{"formula": "clean ruthenium (0001) surface", "case": "reaction C6H13S* → C6H13* + S* at a full inhibitor layer of hexanethiol (bound by HexSH → C6H13S* + ½ H2; 5.7 per nm²), 1.57 nm² cell", "xc": "RPBE//r²SCAN+rVV10", "remark": "r2SCAN+rVV10 missed its lab check on layers' densities and losses; the products may lie far above their lowest places", "reaction energy (to the adsorbed products) [eV]": 0.68}
{"formula": "the reaction CH2CCCCH* + O* → CHCCCCH* + OH* on Mo(110)", "xc": "RPBE//rev-vdW-DF2", "remark": "not checked against measurements", "reaction energy (each species adsorbed separately) [eV]": 0.76}
{"formula": "H2* dissociation to 2 H* on Ir(111) pre-covered with 9.7 O atoms/nm²", "case": "1.03 nm² cell", "xc": "rev-vdW-DF2", "remark": "not checked against measurements; the layer rearranges into a higher form than its reference, and a lower one may exist; the search may have missed a lower arrangement of the layer", "reaction energy (each species adsorbed separately) [eV]": -0.02}
{"formula": "H-terminated Si(001)-(2×1) under +1.5% in-plane strain", "case": "reaction Ge (second layer) + Si (top layer) → Ge (top layer) + Si (second layer) (direct exchange between the top two layers; the two bonded atoms swap places directly, with no adatom or vacancy to help), 2.44 nm² cell", "xc": "r²SCAN+rVV10", "remark": "not checked against measurements; a bare dimer is flat rather than buckled in some state; on this stretched face a flat dimer may be lower", "reaction energy [eV]": 0.12}
{"formula": "bare TiN(100)", "case": "reaction C2H3O2* → C2H3O* + O* at a full inhibitor layer of acetic acid (bound by AcOH → C2H3O2* + ½ H2; 5.6 per nm²), 1.78 nm² cell", "xc": "rev-vdW-DF2//r²SCAN+rVV10", "remark": "r2SCAN+rVV10 missed its lab check on layers' densities and losses; the products may lie far above their lowest places", "reaction energy (to the adsorbed products) [eV]": 2.08}
{"formula": "OH-terminated SiO2(101) (α-cristobalite, single silanols, 4.9 OH nm⁻²)", "case": "etch step (*O)2TiF2 + HF(g) + H2O(g) → (*O)TiF3 + *OH + H2O(g) (HF breaking the Ti-O back bond, with H2O as the proton's relay; once the site has reacted with 1 HF; Ti in place of the reacting Si atom; the site also has a dative bond to *OH), 1.63 nm² cell", "xc": "HSE06-D3(BJ)//r²SCAN+rVV10", "remark": "not checked against measurements; other bonds change too", "reaction energy (from the separated reactants to the separated products, at the best site found) [eV]": -0.38}
{"formula": "reaction acac* → CH3C(O)CHC(CH2)O* + H* on Al-terminated θ-CuAl2(001)", "case": "acac: acetylacetonate", "xc": "optB88-vdW//rev-vdW-DF2", "remark": "not checked against measurements; the surface itself rearranges", "reaction energy (each species adsorbed separately) [eV]": -0.07}
{"formula": "breakup of surface-bound CH3N into surface-bound CH3 and N fragments on (021)-oriented, Si-terminated C49 TiSi2 (crystal axes chosen so that a < c < b)", "xc": "optB88-vdW//rev-vdW-DF2", "remark": "not checked against measurements", "reaction energy (each species adsorbed separately) [eV]": -0.74}
{"formula": "CH2CNCH2(a) → CH2CN(a) + CH2(a) on the copper (111) surface", "xc": "r²SCAN+rVV10//rev-vdW-DF2", "remark": "not checked against measurements", "reaction energy (each species adsorbed separately) [eV]": 0.47}
{"formula": "reaction Sc(CH3NCH2)(N(CH3)2)2* → Sc(N(CH3)2)2* + CH3NCH2* on Al/Sc-terminated Al3Sc(111)", "xc": "r²SCAN+rVV10//rev-vdW-DF2", "remark": "this method puts whole depositions too far uphill", "reaction energy (each species adsorbed separately) [eV]": -0.31}
{"formula": "reaction TaCp(NH)(CO)2* → TaCp(NH)(CO)* + CO* on N-terminated ε-TaN(10-11)", "xc": "RPBE//rev-vdW-DF2", "remark": "this method puts whole depositions too far uphill", "reaction energy (each species adsorbed separately) [eV]": -0.17}
{"formula": "Cl transfer to the surface (MoO2Cl2* → MoO2Cl* + Cl*) on the Si-terminated (112) slab of tetragonal MoSi2 with a preadsorbed O layer of 12.1 atoms nm⁻²", "case": "1.24 nm² cell", "xc": "rev-vdW-DF2", "remark": "this method puts whole depositions too far uphill; the surface itself rearranges; an adsorbed state may be short-lived; it may split as it lands; the layer rearranges into a higher form than its reference, and a lower one may exist; the layer has a lower arrangement that the search missed; may include a further rebuilding of the surface", "reaction energy (each species adsorbed separately) [eV]": 0.51}
{"formula": "scission of chemisorbed SiH2F2 into adsorbed SiHF2 and adsorbed H on CsCl-type RuSi(110) with Ru/Si termination", "xc": "r²SCAN+rVV10//rev-vdW-DF2", "remark": "not checked against measurements", "reaction energy (each species adsorbed separately) [eV]": 0.09}
{"formula": "Rh(C2H4)2(a) → Rh(C2H4)(a) + C2H4(a) on the rhodium (211) surface", "xc": "r²SCAN+rVV10//rev-vdW-DF2", "remark": "this method puts whole depositions too far uphill; a pose with a barely broken bond is lower; the slab's lower magnetic state isn't used", "reaction energy (each species adsorbed separately) [eV]": -0.41}
{"formula": "a-SiCN:H with 21 at.% H (modeled as Si46N32C26H28)", "case": "reaction Si-H + HF → Si-F + H2 of one molecule with one Si-H bond, at one 1.47 Å bond picked for a low transition state, with the attacked Si bonded to 1 H, 2 N and 1 C, and the leaving H to 1 Si", "xc": "PBE0-D3(BJ) on r²SCAN+rVV10 geometries", "remark": "the same calculation in r2SCAN+rVV10 missed its lab check on reaction energies; the glass is a bond-switching model; this glass's gap and easiest reactions may be those of defects", "reaction energy (from the free gas and the empty glass, with the by-product removed to the gas, negative if favourable) [eV]": -1.05}
{"formula": "otherwise clean Si(001)-2×1 with one Sn atom in the nearest like top site not bonded to the site", "case": "reaction H* + H* → H2(g) (recombinative desorption) at neighbouring atoms of two dimers in one row (Si-H and Si-H), 2.36 nm² cell", "xc": "rev-vdW-DF2//r²SCAN+rVV10", "remark": "not checked against measurements; a bare dimer is flat rather than buckled in some state", "reaction energy (to the separated products) [eV]": 1.45, "reaction energy (to the adsorbed products, before desorption) [eV]": 1.95}
{"formula": "otherwise clean Si(001)-2×1 with an in-plane strain of −3.0%", "case": "reaction Cl* + H* → HCl(g) (recombinative desorption) at neighbouring atoms of two dimers in one row (Si-Cl and Si-H), 2.22 nm² cell", "xc": "r²SCAN+rVV10", "remark": "not checked against measurements; a state with two lone dangling bonds may have a lower, spin-polarized form", "reaction energy (to the separated products) [eV]": 2.64}
{"formula": "a-Si3N4 with an areal density of 4.3 per nm² for NH2 and 4.3 per nm² for NH", "case": "reaction N-H* + HfCp(NMe2)3 → N-Hf(C5H5)(NMe2)2* + HNMe2 (HfCp(NMe2)3 = (cyclopentadienyl)tris(dimethylamido)hafnium) at a full inhibitor layer of butyltrihydroxysilane (bound by Si(nBu)(OH)3 + NH2* → SiC4H11O3* + NH3; 3.4 per nm²), less one molecule per cell,, 1.16 nm² cell", "xc": "rev-vdW-DF2//r²SCAN+rVV10", "remark": "not checked against measurements; its edge-sharing tetrahedra may be unusually reactive; one patch of a glass that a learned potential made; the reference layer relaxed to a lower form; the slab has a lower form", "reaction energy (from the separated reactants to the adsorbed products) [eV]": 1.35, "reaction energy (from the separated reactants to the separated products) [eV]": 0.92}